## Zn$_{3}$TeS$_{2}$ (I2$_{1}$2$_{1}$2$_{1}$, orthorhombic)
optB88-vdW results
average electron effective mass: 0.09 mₑ

## HgCaC4N4S4 (I-4)
r²SCAN results
average electron effective mass: 1.75 mₑ

## Sn$_{2}$CdPbSe$_{4}$ (C2/m, monoclinic)
r²SCAN results
average electron effective mass: 0.18 mₑ

## Ga$_{2}$MgS$_{3}$Se (P1, triclinic)
SOGGA results
average electron effective mass: 0.24 mₑ

## Zn$_{4}$SSe$_{2}$Te (Pmm2, orthorhombic)
mBEEF results
average electron effective mass: 0.15 mₑ

## InTl$_{2}$K$_{3}$O$_{6}$ (C2/m, monoclinic)
r2SCAN+D3(BJ)-ATM results
average electron effective mass: 0.33 mₑ

## Cd$_{6}$Se$_{2}$TeS$_{3}$ (P1, triclinic)
PBEsol+D3(BJ) results
average electron effective mass: 0.09 mₑ

## K$_{3}$VO$_{4}$ (potassium orthovanadate) (Imm2, orthorhombic)
HISS results
average electron effective mass: 0.71 mₑ

## CsRbHgTe (F-43m)
PBEsol results
average electron effective mass: 0.31 mₑ

## GaInSc$_{4}$N$_{6}$ (C2/m, monoclinic)
r²SCAN results
average electron effective mass: 0.45 mₑ

## Bi$_{2}$Li$_{2}$Rb$_{3}$K (Pm, monoclinic)
HISS results
average electron effective mass: 0.15 mₑ

## V$_{2}$ZrO$_{4}$ (Imma, orthorhombic)
optPBE-vdW results
average electron effective mass: 1.02 mₑ